First-principles data

r²SCAN predicts that CrB-type YGe has a density of states N(E) averaged over approximately EF ± 0.4 eV of 0.473 states/eV per atom.
r²SCAN-L gives orthorhombic Mn2CoNi [Cmmm] a density of states N(E) averaged over approximately EF ± 0.4 eV of 1.216 states/eV per atom, a spin polarization near the Fermi level of 35.04 % and a highest spin magnetic moment among all atomic sites of 1.431 μ_B.
r²SCAN gives marcasite-type ruthenium dinitride a density of states N(E) averaged over approximately EF ± 0.4 eV of 0.437 states/eV per atom, a polycrystalline shear modulus in the Voigt-Reuss-Hill approximation of 179.5 GPa, an aggregate Young's modulus Y (VRH) of 451.4 GPa, a VRH Poisson's ratio of 0.257, a longitudinal wave speed cL in a polycrystal of 8.309 km s⁻¹ and a polycrystalline shear wave velocity of 4.749 km s⁻¹.
LDA predicts that tetragonal CuAl5 [P4/mmm] has a density of states N(E) averaged over approximately EF ± 0.4 eV of 0.364 states/eV per atom.
TM gives monoclinic ordered Mo0.5W0.5Fe3 [C2/m] (m/n superlattice, m = 2, n = 2) a density of states N(E) averaged over approximately EF ± 0.4 eV of 0.823 states/eV per atom, a spin polarization near the Fermi level of 20.55 % and a highest spin magnetic moment among all atomic sites of 2.564 μ_B.
WC gives trigonal PdPt2NiSiGe [P3m1] (m/n superlattice, m = 1, n = 1) a density of states N(E) averaged over approximately EF ± 0.4 eV of 0.331 states/eV per atom.
r²SCAN gives cubic TiCo [Pm-3m] a density of states N(E) averaged over approximately EF ± 0.4 eV of 0.652 states/eV per atom, a spin polarization near the Fermi level of 64.09 % and a highest spin magnetic moment among all atomic sites of 1.365 μ_B.
WC predicts that hexagonal Ag2CuNiIn4 [P-6m2] (m/n superlattice, m = 1, n = 1) has a density of states N(E) averaged over approximately EF ± 0.4 eV of 0.425 states/eV per atom.
r²SCAN gives tetragonal LiMgYAg [I-4m2] (m/n superlattice, m = 3, n = 3) a density of states N(E) averaged over approximately EF ± 0.4 eV of 0.751 states/eV per atom.
r²SCAN gives orthorhombic Mg2TiVIr2Zn2 [Pmn2_1] (m/n superlattice, m = 2, n = 2) a density of states N(E) averaged over approximately EF ± 0.4 eV of 0.564 states/eV per atom.
LDA predicts that cubic perovskite CaNbO3 [Pm-3m] has a density of states N(E) averaged over approximately EF ± 0.4 eV of 0.242 states/eV per atom.
r²SCAN gives tetragonal Nb2Ru4TiAl [P4/mmm] (m/n superlattice, m = 1, n = 1) (remark: doubtful: the average over energy may be far from the value at the Fermi level itself, and can even change the other way) a density of states N(E) averaged over approximately EF ± 0.4 eV of 0.646 states/eV per atom.
r²SCAN predicts that hexagonal BaSi2 (barium disilicide) [P6/mmm] has a density of states N(E) averaged over approximately EF ± 0.4 eV of 0.515 states/eV per atom, a polycrystalline shear modulus in the Voigt-Reuss-Hill approximation of 28.03 GPa, an aggregate Young's modulus Y (VRH) of 71.92 GPa, a stiffness matrix element C11 of 79.73 GPa, a stiffness matrix element C12 of 51.85 GPa and a stiffness matrix element C13 of 31.36 GPa.
PBEsol gives tetragonal NbMo3 [P4/mmm] a density of states N(E) averaged over approximately EF ± 0.4 eV of 0.545 states/eV per atom.
AM05 gives VWB4 [Pmmm] (1 + 1 superlattice) a density of states N(E) averaged over approximately EF ± 0.4 eV of 0.468 states/eV per atom.
PBEsol gives monoclinic Hf4V [C2/m] a density of states N(E) averaged over approximately EF ± 0.4 eV of 1.161 states/eV per atom, a spin polarization near the Fermi level of -11.69 % and a highest spin magnetic moment among all atomic sites of 1.164 μ_B.
LAK gives orthorhombic WCo [Pmma] a density of states N(E) averaged over approximately EF ± 0.4 eV of 0.813 states/eV per atom.
PBEsol predicts that SrCoPdGa [P21/m] (2 + 2 superlattice) has a density of states N(E) averaged over approximately EF ± 0.4 eV of 0.705 states/eV per atom, a spin polarization near the Fermi level of -41.76 % and a highest spin magnetic moment among all atomic sites of 1.100 μ_B.
BEEF-vdW predicts that ScIr2Ge [I4/mmm] has a density of states N(E) averaged over approximately EF ± 0.4 eV of 0.253 states/eV per atom.
r²SCAN predicts that tetragonal PtAuNiGa [P4/mmm] (m/n superlattice, m = 2, n = 2) (remark: doubtful) has a density of states N(E) averaged over approximately EF ± 0.4 eV of 0.679 states/eV per atom.
r²SCAN predicts that rhombohedral Zn2Pt3 [R-3m] has a density of states N(E) averaged over approximately EF ± 0.4 eV of 0.719 states/eV per atom.
PBEsol predicts that Ba2CrWNi2As4 [C222] (2 + 2 superlattice) has a density of states N(E) averaged over approximately EF ± 0.4 eV of 0.612 states/eV per atom, a spin polarization near the Fermi level of 4.73 % and a highest spin magnetic moment among all atomic sites of 2.314 μ_B.
HSE06 predicts that tetragonal Ta3Fe2 [I4/mmm] has a density of states N(E) averaged over approximately EF ± 0.4 eV of 0.626 states/eV per atom, a spin polarization near the Fermi level of -18.32 % and a highest spin magnetic moment among all atomic sites of 2.622 μ_B.
LDA predicts that monoclinic Ta2Nb5V5 [P2/m] (m/n superlattice, m = 1, n = 1) has a density of states N(E) averaged over approximately EF ± 0.4 eV of 1.517 states/eV per atom.